Simulation summary

Formula & Method & Remark & Log10 of the desorption rate constant in s⁻¹ (200 °C) & Log10 of the desorption rate constant in s⁻¹ (300 °C) & Log10 of the desorption rate constant in s⁻¹ (400 °C) \\
\hline
adsorbed H$_{2}$O on Si-terminated Mo$_{3}$Si(110) & detailed balance with unit sticking on r2SCAN+rVV10//rev-vdW-DF2 & the same calculation in rev-vdW-DF2 missed its lab check on binding energies & 8.9 & 10.0 & 10.7 \\
WBr4/t-WSi2(112) (Si-terminated) & detailed balance with unit sticking on optB88-vdW//rev-vdW-DF2 & the same calculation in rev-vdW-DF2 missed its lab check on binding energies; the surface itself rearranges & -15.1 & -9.3 & -5.3 \\
SiH$_{3}$Cl adsorbed on the Si/Ti-terminated Ti$_{5}$Si$_{3}$(0001) surface & detailed balance with unit sticking on optB88-vdW//rev-vdW-DF2 & the same calculation in rev-vdW-DF2 missed its lab check on binding energies; the program warned about an electronic state & -9.8 & -5.2 & -2.0 \\
CH3CH2CH3 adsorbed on Mo(321) & detailed balance with unit sticking on optB88-vdW//rev-vdW-DF2 & the same calculation in rev-vdW-DF2 missed its lab check on binding energies & 10.9 & 11.8 & 12.4 \\
adsorbed C$_{2}$H$_{4}$ on Sc–Si-terminated ScSi(010) (lattice constants ordered c < a < b) & detailed balance with unit sticking on optB88-vdW//rev-vdW-DF2 & the same calculation in rev-vdW-DF2 missed its lab check on binding energies & 5.9 & 7.7 & 8.9 \\
O2 adsorbed on Co(0001) & detailed balance with unit sticking on optB88-vdW//rev-vdW-DF2 & the same calculation in rev-vdW-DF2 missed its lab check on binding energies; some starts fell apart, so it may be short-lived & 7.0 & 8.5 & 9.5 \\
SiBr$_{2}$I$_{2}$* on Si-terminated TiSi(210) (cell axes b < c < a) & detailed balance with unit sticking on optB88-vdW//rev-vdW-DF2 & the same calculation in rev-vdW-DF2 missed its lab check on binding energies; an adsorbate has partly split; some starts fell apart, so it may be short-lived & -6.3 & -2.3 & 0.5 \\
MoCl$_{5}$ on a tetragonal MoSi$_{2}$(110) surface terminated by both Mo and Si atoms & detailed balance with unit sticking on RPBE//rev-vdW-DF2 & the same calculation in rev-vdW-DF2 missed its lab check on binding energies & -21.1 & -14.3 & -9.4 \\